Relaxed structures from a DFT study of interstitial Se in ZnSe (F-43m)

They can include metastable forms and reference structures, such as a clean host or a free molecule. Learned potentials proposed many of the starting structures, and made any amorphous part.

A periodic cell (Se129Zn128, charge +1, net moment 1 μB), relaxed in r2SCAN:
257
Lattice="-11.3332 11.3332 11.3332 11.3332 -11.3332 11.3332 11.3332 11.3332 -11.3332" pbc="T T T"
Se 9.912 7.07 -7.065
Se 7.078 9.917 -7.07
Se 12.741 9.888 -7.094
Se 9.918 12.734 -7.094
Zn 14.168 8.491 -5.668
Zn 5.663 11.341 -5.656
Zn 11.329 11.317 -5.68
Zn 5.567 5.688 -5.56
Zn 11.334 5.65 -5.625
Zn 8.492 8.508 -5.639
Se 7.102 12.744 -4.259
Se 4.33 15.568 -4.326
Se 9.917 4.249 -4.221
Se 15.636 4.261 -4.201
Se 7.071 7.087 -4.231
Se 12.755 7.082 -4.242
Se 4.247 9.917 -4.248
Se 9.921 9.911 -4.246
Zn 5.652 2.83 -2.814
Zn 11.348 2.827 -2.813
Zn 17.034 2.823 -2.801
Zn 2.793 5.677 -2.794
Zn 8.486 5.671 -2.812
Zn 14.177 5.669 -2.821
Zn 5.658 8.51 -2.817
Zn 11.33 8.491 -2.827
Zn 8.507 11.331 -2.832
Zn 5.696 14.166 -2.849
Se 1.604 15.562 -1.599
Se 4.242 1.408 -1.406
Se 9.915 1.422 -1.412
Se 15.593 1.41 -1.411
Se 1.396 4.243 -1.395
Se 7.073 4.249 -1.41
Se 12.761 4.251 -1.411
Se 4.24 7.09 -1.409
Se 9.918 7.076 -1.412
Se 7.097 9.911 -1.417
Se 12.74 9.909 -1.415
Se 4.287 12.733 -1.438
Zn 0.354 17.155 -0.292
Zn 5.68 0.009 0
Zn 11.327 0.004 0.004
Zn 2.826 2.828 0.007
Zn 8.498 2.838 0.003
Zn 14.177 2.832 0.003
Zn -0.007 5.674 0.007
Zn 5.656 5.668 0.004
Zn 11.336 5.661 0.003
Zn 2.826 8.511 0
Zn 8.506 8.494 0.004
Zn 14.155 8.49 -0.002
Zn 0.004 11.349 0.021
Zn 5.693 11.329 -0.001
Zn 11.329 11.332 -0.001
Zn 2.9 14.157 -0.028
Zn 0.007 22.657 -0.008
Se -0.401 15.259 1.226
Se 4.275 -1.408 1.423
Se 9.916 -1.416 1.418
Se 15.537 -1.384 1.404
Se 1.413 1.401 1.416
Se 7.086 1.422 1.42
Se 12.739 1.431 1.412
Se 18.419 1.404 1.412
Se 4.242 4.248 1.417
Se 9.916 4.25 1.415
Se 15.591 4.25 1.415
Se 1.416 7.093 1.414
Se 7.092 7.07 1.413
Se 12.749 7.077 1.419
Se -1.41 9.925 1.413
Se 4.292 9.888 1.406
Se 9.918 9.915 1.417
Se 1.534 12.677 1.428
Se 7.093 12.751 1.417
Se 4.27 15.58 1.412
Se 1.486 18.448 1.419
Zn 11.326 -2.833 2.835
Zn 2.826 -0.015 2.829
Zn 8.501 0.002 2.831
Zn 14.138 0.025 2.838
Zn 19.825 -0.007 2.833
Zn -0.011 2.823 2.818
Zn 5.657 2.829 2.83
Zn 11.329 2.841 2.834
Zn 17.005 2.829 2.825
Zn 2.829 5.669 2.827
Zn 8.502 5.659 2.833
Zn 14.176 5.667 2.829
Zn 0.01 8.504 2.835
Zn 5.691 8.478 2.837
Zn 11.332 8.496 2.829
Zn 8.506 11.331 2.834
Zn 5.686 14.163 2.84
Zn 2.881 16.991 2.839
Zn -0.016 19.825 2.81
Zn 16.882 -2.743 2.898
Zn 2.93 11.263 2.873
Zn 0.274 13.936 3.157
Se 7.09 -1.42 4.246
Se 12.74 -1.412 4.249
Se 4.238 1.405 4.24
Se 9.914 1.421 4.247
Se 15.588 1.412 4.242
Se -4.22 4.242 4.218
Se 7.075 4.248 4.245
Se 12.758 4.249 4.244
Se 1.392 4.254 4.223
Se -1.417 7.095 4.239
Se 4.246 7.086 4.244
Se 9.918 7.078 4.246
Se 7.092 9.911 4.248
Se 12.744 9.918 4.242
Se 4.27 -4.25 4.259
Se 9.916 -4.249 4.255
Se 15.544 -4.247 4.281
Se 1.423 9.919 4.258
Se -1.441 12.73 4.302
Se 4.284 12.745 4.272
Se -4.383 15.546 4.396
Se 1.53 15.598 4.366
Zn 5.658 -0.016 5.648
Zn 2.787 2.818 5.62
Zn -5.614 5.679 5.613
Zn 5.689 -5.665 5.677
Zn 11.327 -5.664 5.676
Zn 8.503 -2.83 5.669
Zn 14.134 -2.82 5.689
Zn 11.328 0.005 5.659
Zn -2.822 2.828 5.653
Zn 8.488 2.831 5.653
Zn 14.176 2.832 5.652
Zn -0.01 5.668 5.653
Zn 5.661 5.667 5.653
Zn 11.347 5.671 5.652
Zn -2.828 8.509 5.656
Zn 2.836 8.493 5.672
Zn 8.505 8.494 5.658
Zn 0.011 11.307 5.708
Zn 5.694 11.321 5.682
Zn -2.844 14.172 5.734
Zn 2.924 14.143 5.758
Se 4.181 4.261 7.017
Se 9.917 -7.084 7.092
Se 15.521 -7.097 7.141
Se 7.094 -4.243 7.092
Se 12.731 -4.243 7.102
Se 4.245 -1.422 7.078
Se 9.916 -1.406 7.083
Se 1.403 1.405 7.068
Se 7.07 1.407 7.063
Se 12.756 1.412 7.07
Se -1.416 4.248 7.073
Se 9.917 4.251 7.064
Se -4.235 7.089 7.068
Se 1.399 7.088 7.072
Se 7.08 7.084 7.073
Se 12.77 7.094 7.054
Se -7.079 9.919 7.078
Se -1.423 9.911 7.096
Se 4.252 9.916 7.082
Se 9.917 9.915 7.072
Se -4.265 12.74 7.106
Se 1.429 12.744 7.101
Se 7.098 12.744 7.096
Zn 5.539 2.786 8.378
Zn 14.3 5.706 8.364
Zn 11.327 -8.504 8.507
Zn 8.506 -5.664 8.507
Zn 5.667 -2.83 8.497
Zn 11.324 -2.818 8.511
Zn 2.808 -0.019 8.486
Zn 8.5 0.006 8.487
Zn 14.169 0.003 8.495
Zn -0.005 2.827 8.488
Zn 11.346 2.851 8.461
Zn -2.827 5.668 8.489
Zn 2.802 5.665 8.482
Zn 8.501 5.659 8.469
Zn -5.64 8.515 8.485
Zn -0.005 8.493 8.506
Zn 5.664 8.498 8.49
Zn 11.344 8.511 8.466
Zn -8.497 11.333 8.495
Zn -2.831 11.334 8.514
Zn 2.843 11.322 8.514
Zn 8.509 11.322 8.503
Se 6.912 4.266 9.752
Se 7.101 -7.079 9.934
Se 4.257 -4.243 9.922
Se 9.916 -4.239 9.923
Se 7.083 -1.403 9.913
Se 12.743 -1.394 9.921
Se -1.415 1.416 9.914
Se 4.219 1.402 9.902
Se 9.913 1.45 9.916
Se 1.407 4.247 9.908
Se -4.239 4.25 9.909
Se -7.051 7.094 9.895
Se -1.419 7.078 9.917
Se 4.21 7.102 9.89
Se 9.943 7.076 9.892
Se -4.241 9.919 9.923
Se 1.403 9.921 9.916
Se 7.089 9.897 9.913
Se 9.917 12.737 9.921
Zn 8.172 2.68 11.086
Zn 8.507 -8.509 11.338
Zn 5.672 -5.663 11.336
Zn 8.495 -2.825 11.327
Zn 5.62 -0.031 11.318
Zn -2.827 2.834 11.331
Zn 2.816 2.83 11.323
Zn -5.649 5.671 11.321
Zn -0.005 5.662 11.332
Zn 5.593 5.687 11.308
Zn -8.443 8.538 11.309
Zn -2.828 8.497 11.335
Zn 2.805 8.503 11.332
Zn 8.503 8.488 11.339
Zn 5.675 11.323 11.33
Se 8.835 4.787 12.407
Se 9.917 -7.085 12.743
Se 7.088 -4.238 12.746
Se 1.409 1.42 12.747
Se 4.233 4.254 12.747
Se -4.243 7.078 12.749
Se 9.911 9.905 12.744
Se 4.229 -1.425 12.753
Se 7.028 1.388 12.767
Se -1.417 4.249 12.751
Se 1.407 7.08 12.751
Se 6.94 7.193 12.76
Zn 8.513 -5.659 14.148
Zn 5.671 -2.825 14.158
Zn 2.817 0.003 14.163
Zn 8.509 -0.014 14.154
Zn -0.005 2.835 14.168
Zn 5.619 2.84 14.178
Zn -2.828 5.665 14.17
Zn 2.813 5.669 14.175
Zn -5.651 8.495 14.166
Zn 8.162 5.849 14.488
Se 4.263 -4.244 15.57
Se 7.084 -1.402 15.578
Se -1.417 1.418 15.583
Se 4.227 1.412 15.592
Se -4.241 4.249 15.59
Se 1.407 4.251 15.59
Zn 2.846 -2.818 16.975
Zn -0.001 0.002 16.994
Zn 5.661 0.005 16.999
Zn -2.827 2.831 17.007
Zn 2.811 2.831 17.01
Se 1.406 1.409 18.423
Se 1.423 -1.425 21.241

A periodic cell (Se129Zn128, charge +1, net moment 1 μB), relaxed in HSE06:
257
Lattice="-11.4021 11.4021 11.4021 11.4021 -11.4021 11.4021 11.4021 11.4021 -11.4021" pbc="T T T"
Se 9.993 7.144 -7.072
Se 7.119 9.975 -7.116
Se 12.823 9.958 -7.133
Se 9.977 12.816 -7.135
Zn 14.256 8.545 -5.702
Zn 8.539 8.579 -5.656
Zn 5.697 11.409 -5.694
Zn 11.397 11.392 -5.71
Zn 5.616 5.721 -5.612
Zn 11.409 5.696 -5.632
Se 7.114 7.131 -4.256
Se 12.84 7.135 -4.253
Se 4.273 9.977 -4.275
Se 9.983 9.983 -4.261
Se 7.142 12.823 -4.285
Se 4.342 15.666 -4.34
Se 4.227 4.264 -4.228
Se 9.977 4.276 -4.242
Se 15.735 4.289 -4.22
Zn 2.97 17.142 -2.968
Zn 5.729 14.254 -2.866
Zn 5.689 2.847 -2.834
Zn 11.416 2.844 -2.826
Zn 17.14 2.841 -2.813
Zn 2.818 5.709 -2.819
Zn 8.537 5.707 -2.827
Zn 14.267 5.704 -2.829
Zn 5.691 8.562 -2.835
Zn 11.4 8.551 -2.835
Zn 8.556 11.408 -2.843
Se 1.585 15.661 -1.581
Se 4.268 1.417 -1.417
Se 9.975 1.429 -1.418
Se 15.688 1.42 -1.417
Se 1.408 4.271 -1.408
Se 7.116 4.274 -1.418
Se 12.838 4.277 -1.417
Se 4.266 7.131 -1.419
Se 9.978 7.122 -1.418
Se 7.138 9.973 -1.425
Se 12.821 9.975 -1.418
Se 4.309 12.812 -1.448
Se 1.427 21.365 -1.429
Zn 0.318 17.274 -0.281
Zn 5.709 0.005 0.001
Zn 11.397 0.003 0.006
Zn 2.844 2.846 0.004
Zn 14.263 2.849 0.006
Zn 8.548 2.854 0.005
Zn 5.691 5.702 0.005
Zn 11.405 5.698 0.005
Zn 8.557 8.549 0.005
Zn 14.245 8.547 0.002
Zn 2.844 8.56 -0.001
Zn 0.002 11.407 0.011
Zn 5.725 11.399 0
Zn 2.919 14.234 -0.018
Zn 0.005 22.797 -0.007
Se -0.38 15.123 1.11
Se 4.291 -1.423 1.429
Se 9.976 -1.425 1.426
Se 15.638 -1.398 1.416
Se 1.42 1.413 1.423
Se 7.126 1.428 1.427
Se 12.819 1.437 1.422
Se 18.531 1.415 1.424
Se 4.267 4.275 1.425
Se 9.977 4.275 1.424
Se 15.686 4.277 1.426
Se 1.422 7.137 1.422
Se 7.137 7.113 1.421
Se 12.827 7.123 1.428
Se 4.319 9.945 1.415
Se -1.419 9.986 1.421
Se 9.978 9.977 1.427
Se 1.551 12.732 1.44
Se 7.135 12.829 1.426
Se 4.295 15.672 1.423
Se 1.467 18.54 1.437
Zn 2.844 -0.011 2.843
Zn 8.552 0.001 2.847
Zn -0.012 2.843 2.835
Zn 5.691 2.848 2.846
Zn 17.108 2.848 2.845
Zn 11.4 2.857 2.85
Zn 2.845 5.704 2.843
Zn 8.555 5.693 2.85
Zn 14.263 5.705 2.847
Zn 11.402 8.551 2.847
Zn -2.832 11.407 2.831
Zn -0.015 19.96 2.838
Zn 11.396 -2.85 2.852
Zn 17.009 -2.78 2.891
Zn 14.229 0.021 2.854
Zn 19.944 -0.004 2.855
Zn 5.727 8.528 2.854
Zn 0.009 8.556 2.853
Zn 2.956 11.318 2.905
Zn 8.558 11.402 2.852
Zn 5.721 14.247 2.861
Zn 2.897 17.089 2.859
Zn 0.318 14.056 3.196
Zn -3.127 17.317 3.177
Se 1.398 4.282 4.247
Se 4.293 -4.275 4.283
Se 9.977 -4.278 4.276
Se 15.648 -4.272 4.298
Se 7.131 -1.429 4.269
Se 12.82 -1.422 4.274
Se 4.263 1.417 4.263
Se 9.975 1.429 4.271
Se 15.682 1.422 4.269
Se -4.252 4.271 4.25
Se 7.118 4.274 4.269
Se 12.835 4.278 4.27
Se -1.427 7.139 4.267
Se 4.271 7.13 4.268
Se 9.979 7.123 4.271
Se -4.267 10.003 4.265
Se 1.432 9.974 4.29
Se 7.135 9.973 4.274
Se -1.427 12.821 4.319
Se 4.309 12.823 4.304
Se -4.382 15.655 4.394
Se 1.55 15.711 4.418
Zn 5.721 -5.699 5.711
Zn 11.396 -5.7 5.709
Zn 8.552 -2.854 5.695
Zn 14.227 -2.84 5.717
Zn 5.688 -0.016 5.678
Zn 11.398 0.004 5.692
Zn -2.842 2.848 5.69
Zn 2.802 2.838 5.652
Zn 8.538 2.844 5.684
Zn 14.26 2.851 5.686
Zn -5.657 5.714 5.657
Zn -0.01 5.704 5.69
Zn 5.692 5.701 5.684
Zn 11.415 5.706 5.685
Zn 2.855 8.542 5.712
Zn 8.556 8.548 5.691
Zn -2.847 8.565 5.69
Zn 0.013 11.379 5.743
Zn 5.73 11.389 5.721
Zn 2.946 14.23 5.805
Zn -2.853 14.263 5.757
Se 9.977 -7.126 7.135
Se 7.135 -4.269 7.134
Se 12.814 -4.271 7.139
Se 4.271 -1.429 7.121
Se 9.978 -1.427 7.114
Se 1.412 1.417 7.113
Se 7.108 1.414 7.099
Se 12.833 1.424 7.114
Se -1.426 4.276 7.117
Se 4.202 4.289 7.055
Se 9.976 4.275 7.104
Se -4.264 7.136 7.113
Se 1.408 7.13 7.119
Se 7.118 7.13 7.11
Se 12.842 7.136 7.104
Se -7.121 9.981 7.121
Se -1.431 9.974 7.139
Se 4.279 9.975 7.129
Se 9.975 9.974 7.118
Se -4.284 12.824 7.142
Se 1.438 12.821 7.148
Se 7.142 12.822 7.142
Zn 5.574 2.812 8.423
Zn 5.699 -2.849 8.549
Zn 2.827 -0.016 8.539
Zn 8.542 -0.015 8.515
Zn 14.255 0.002 8.544
Zn -0.006 2.848 8.541
Zn 11.404 2.86 8.513
Zn -2.846 5.705 8.541
Zn 2.822 5.7 8.537
Zn 8.539 5.685 8.506
Zn 5.698 8.548 8.546
Zn -5.679 8.568 8.539
Zn 11.407 8.561 8.523
Zn -8.551 11.399 8.549
Zn 11.397 -8.555 8.558
Zn 8.557 -5.698 8.558
Zn 11.395 -2.841 8.556
Zn -0.005 8.547 8.558
Zn -2.849 11.406 8.564
Zn 2.861 11.39 8.57
Zn 8.56 11.391 8.56
Se 6.95 4.296 9.804
Se 9.962 1.429 9.948
Se 7.146 -7.12 9.997
Se 4.284 -4.267 9.988
Se 9.976 -4.265 9.981
Se 7.122 -1.415 9.971
Se 12.822 -1.408 9.975
Se -1.423 1.43 9.979
Se 4.248 1.415 9.959
Se -4.267 4.278 9.97
Se 1.415 4.274 9.97
Se -7.101 7.137 9.962
Se -1.428 7.123 9.978
Se 4.241 7.141 9.956
Se 9.976 7.113 9.956
Se -4.269 9.98 9.982
Se 1.413 9.98 9.978
Se 7.131 9.958 9.979
Se 9.978 12.817 9.982
Zn 8.217 2.69 11.099
Zn 8.559 -8.559 11.409
Zn 5.709 -5.696 11.409
Zn 11.395 -5.694 11.407
Zn 8.546 -2.843 11.395
Zn -0.004 0.002 11.405
Zn 5.657 -0.025 11.386
Zn 2.833 2.846 11.39
Zn -2.846 2.854 11.401
Zn -5.684 5.705 11.391
Zn -0.005 5.698 11.401
Zn 5.634 5.713 11.38
Zn 8.544 8.545 11.421
Zn -8.511 8.575 11.39
Zn -2.847 8.55 11.404
Zn 2.826 8.554 11.403
Zn 5.707 11.394 11.403
Se 8.992 4.715 12.561
Se 9.977 -7.125 12.822
Se 7.132 -4.262 12.827
Se 4.26 -1.427 12.832
Se 1.419 1.43 12.827
Se 7.081 1.415 12.83
Se -1.425 4.275 12.829
Se 4.255 4.28 12.824
Se -4.27 7.121 12.826
Se 1.416 7.124 12.829
Se 7.014 7.199 12.84
Se 9.97 9.968 12.825
Zn 8.562 -5.693 14.239
Zn 5.709 -2.837 14.248
Zn -5.688 8.547 14.25
Zn 2.838 0.006 14.251
Zn -0.005 2.852 14.256
Zn 5.656 2.864 14.257
Zn -2.846 5.699 14.255
Zn 2.831 5.706 14.262
Se 4.288 -4.265 15.667
Se 1.421 -1.421 15.673
Se -1.426 1.426 15.68
Se 4.261 1.427 15.685
Se -4.268 4.275 15.686
Se 1.417 4.276 15.685
Zn 2.861 -2.836 17.084
Zn -0.001 0.002 17.1
Zn 5.7 0.008 17.102
Zn -2.844 2.848 17.112
Zn 2.832 2.848 17.113
Se 1.417 1.418 18.536

A periodic cell (Se129Zn128), relaxed in r2SCAN:
257
Lattice="-11.3332 11.3332 11.3332 11.3332 -11.3332 11.3332 11.3332 11.3332 -11.3332" pbc="T T T"
Se 9.918 9.93 -9.913
Zn 11.337 8.511 -8.501
Se 9.921 7.09 -7.089
Zn 11.337 5.676 -5.671
Zn 8.5 8.518 -5.693
Zn 5.677 11.326 -5.659
Se 7.063 7.11 -4.294
Se 12.766 7.103 -4.278
Se 9.905 9.995 -4.331
Se 4.254 9.916 -4.242
Se 7.085 12.754 -4.246
Se 4.305 15.597 -4.178
Zn 11.369 8.63 -2.959
Zn 8.479 5.697 -2.887
Zn 14.201 5.682 -2.877
Zn 16.986 2.843 -2.825
Zn 2.855 5.672 -2.82
Zn 5.672 8.503 -2.829
Zn 2.847 11.313 -2.797
Zn 8.5 11.335 -2.832
Zn 5.704 14.159 -2.79
Zn 2.844 17.004 -2.801
Se 6.963 4.229 -1.593
Se 9.897 7.269 -1.611
Se 12.8 4.233 -1.487
Se 15.566 1.424 -1.409
Se 1.432 4.255 -1.414
Se 18.401 4.256 -1.408
Se 4.283 7.077 -1.399
Se 1.427 9.897 -1.391
Se 7.084 9.92 -1.411
Se 4.26 12.748 -1.399
Se 1.418 15.582 -1.404
Zn 8.323 2.579 -0.279
Zn 11.384 5.816 -0.324
Zn 0.007 0.018 0.016
Zn 16.988 0.014 0.007
Zn 2.853 2.839 -0.006
Zn 14.161 2.849 0.017
Zn 0.013 5.663 0.008
Zn 5.734 5.65 0.004
Zn 16.978 5.671 0.001
Zn 2.859 8.488 0.012
Zn 8.509 8.496 0.006
Zn 14.151 8.507 0.001
Zn 0.006 11.324 0.009
Zn 5.675 11.331 0.011
Zn 2.837 14.165 0.009
Zn -0.001 17.002 0.006
Se 9.369 4.6 0.392
Se 4.253 -1.419 1.423
Se 15.584 -1.419 1.417
Se 1.435 1.434 1.42
Se 7.082 1.388 1.418
Se 12.755 1.387 1.421
Se 18.401 1.434 1.42
Se -1.415 4.262 1.42
Se 4.274 4.258 1.408
Se 15.562 4.258 1.431
Se 1.433 7.076 1.421
Se 12.711 7.077 1.362
Se -1.415 9.907 1.42
Se 4.261 9.917 1.427
Se 9.918 9.921 1.42
Se 1.42 12.747 1.421
Se 7.092 12.748 1.424
Se -1.415 15.582 1.42
Se 4.255 15.583 1.422
Se 1.416 18.418 1.421
Se 7.125 7.077 1.478
Se 10.465 4.599 2.445
Zn 5.674 -2.835 2.834
Zn 11.338 -2.843 2.849
Zn 2.848 0.014 2.833
Zn 8.51 -0.035 2.838
Zn 14.18 -0.02 2.848
Zn 19.829 0.018 2.824
Zn 5.675 2.848 2.822
Zn 16.983 2.839 2.846
Zn 0.014 2.856 2.823
Zn 2.858 5.671 2.838
Zn 14.102 5.65 2.836
Zn 0.008 8.491 2.829
Zn 5.685 8.507 2.838
Zn 11.327 8.496 2.834
Zn 2.84 11.331 2.834
Zn 8.503 11.331 2.847
Zn 0.001 14.164 2.833
Zn 5.674 14.166 2.834
Zn -2.829 17.002 2.833
Zn 2.835 17 2.833
Zn 11.514 2.579 3.118
Zn 8.453 5.816 3.164
Se 1.427 -1.4 4.238
Se 18.414 -1.404 4.232
Se 4.27 1.424 4.249
Se -1.422 1.453 4.221
Se 1.435 4.256 4.248
Se -1.41 7.066 4.235
Se 15.554 7.076 4.239
Se 1.424 9.909 4.243
Se -1.418 12.744 4.243
Se 4.249 12.757 4.247
Se 1.414 15.586 4.246
Se 9.919 -4.251 4.264
Se 7.082 -1.426 4.261
Se 12.757 -1.43 4.267
Se 15.587 1.407 4.269
Se 7.036 4.234 4.326
Se 18.404 4.255 4.253
Se 4.26 7.093 4.261
Se 7.073 9.943 4.276
Se 9.898 1.296 4.362
Se 12.873 4.229 4.432
Se 9.939 7.269 4.451
Zn 2.85 -2.82 5.646
Zn 0.014 0.055 5.616
Zn -2.842 8.469 5.635
Zn 0.004 11.326 5.648
Zn 11.337 -5.666 5.681
Zn 8.5 -2.84 5.681
Zn 14.178 -2.843 5.679
Zn 5.677 0.006 5.674
Zn -2.839 2.841 5.667
Zn 2.85 2.843 5.665
Zn 8.51 2.827 5.697
Zn 0.008 5.663 5.664
Zn 5.636 5.682 5.717
Zn 11.357 5.697 5.727
Zn 16.982 5.672 5.66
Zn 2.837 8.504 5.671
Zn 5.655 11.355 5.681
Zn -2.833 14.162 5.658
Zn 2.83 14.169 5.657
Zn 11.351 -0.081 5.753
Zn 14.263 2.792 5.8
Zn 8.467 8.63 5.799
Se -1.406 9.87 7.031
Se -4.256 12.72 7.043
Se 9.917 -7.081 7.094
Se 7.08 -4.254 7.09
Se 12.759 -4.254 7.097
Se 9.909 -1.463 7.142
Se 4.256 -1.41 7.08
Se 1.426 1.432 7.073
Se 7.086 1.41 7.108
Se 12.76 1.387 7.129
Se 4.239 4.249 7.116
Se -1.414 4.252 7.079
Se 9.922 4.254 7.1
Se -4.256 7.079 7.075
Se 1.423 7.079 7.083
Se 7.071 7.103 7.117
Se 12.774 7.11 7.134
Se -7.084 9.916 7.081
Se 4.247 9.923 7.093
Se 1.417 12.743 7.064
Se 7.077 12.765 7.1
Se -1.419 15.587 7.073
Se 4.264 15.582 7.057
Se 9.931 9.995 7.171
Zn -2.848 11.252 8.419
Zn -5.76 14.124 8.372
Zn 11.342 -8.492 8.506
Zn 8.495 -5.67 8.509
Zn 11.345 -2.864 8.538
Zn 5.666 -2.829 8.502
Zn 2.849 0.021 8.492
Zn 8.499 -0.008 8.524
Zn 0.001 2.834 8.496
Zn 5.673 2.836 8.516
Zn 11.336 2.829 8.515
Zn -2.834 5.667 8.492
Zn 2.823 5.668 8.519
Zn 8.5 5.676 8.511
Zn -5.674 8.49 8.494
Zn 0.003 8.493 8.492
Zn 5.653 8.513 8.527
Zn 11.336 8.518 8.533
Zn 2.826 11.34 8.499
Zn -0.007 14.16 8.476
Zn 8.489 11.388 8.556
Se -1.395 12.629 9.81
Se 9.913 -4.267 9.937
Se 4.243 -4.241 9.912
Se 1.431 -1.39 9.897
Se 7.079 -1.424 9.93
Se -1.414 1.417 9.914
Se 4.254 1.424 9.926
Se 9.921 1.411 9.93
Se 1.408 4.247 9.925
Se -4.225 4.257 9.939
Se 7.089 4.253 9.927
Se -7.073 7.088 9.939
Se -1.415 7.082 9.909
Se 4.245 7.082 9.931
Se 9.916 7.09 9.929
Se -9.91 9.929 9.941
Se -4.253 9.903 9.906
Se 1.421 9.908 9.912
Se 7.076 9.933 9.935
Se -7.084 12.74 9.904
Se 9.925 -9.88 9.951
Zn 8.489 -8.477 11.35
Zn 8.495 -2.842 11.344
Zn 0 -0.003 11.326
Zn 5.663 -0.002 11.339
Zn -2.82 2.827 11.344
Zn 2.829 2.833 11.339
Zn 8.502 2.831 11.34
Zn -5.657 5.666 11.346
Zn -0.006 5.667 11.334
Zn 5.669 5.666 11.34
Zn -8.499 8.501 11.345
Zn -2.835 8.49 11.324
Zn 2.83 8.498 11.339
Zn 8.499 8.511 11.341
Zn -5.676 11.313 11.325
Zn -0.006 11.298 11.335
Se 4.242 -1.416 12.746
Se 1.411 1.415 12.749
Se 1.41 7.084 12.749
Se 7.07 -4.257 12.752
Se 7.084 1.414 12.752
Se 4.248 4.25 12.751
Se -1.415 4.253 12.753
Se -4.24 7.084 12.757
Se 7.087 7.085 12.751
Se -1.415 9.895 12.753
Zn 8.49 -5.671 14.165
Zn 5.644 -2.846 14.161
Zn 2.828 -0.002 14.162
Zn 8.498 -0.009 14.164
Zn -0.01 2.827 14.162
Zn 5.666 2.832 14.164
Zn -2.824 5.667 14.173
Zn 2.827 5.666 14.16
Zn 5.669 8.501 14.161
Se 1.419 -1.413 15.584
Se 7.076 -1.436 15.564
Se -1.416 1.417 15.592
Se 4.243 1.415 15.572
Se -4.238 4.247 15.582
Se 7.085 4.249 15.577
Se 1.395 4.257 15.567
Se -7.075 7.082 15.575
Se 4.243 7.088 15.567
Zn 2.831 -2.83 17.002
Zn 0.003 0.002 17.005
Zn 5.656 -0.021 16.97
Zn -2.831 2.834 17.01
Zn 2.799 2.826 16.963
Zn -5.653 5.668 16.987
Zn 5.659 5.671 16.974
Se 1.418 1.421 18.419
Se 4.199 4.263 18.352
Zn 2.827 -0.008 19.832
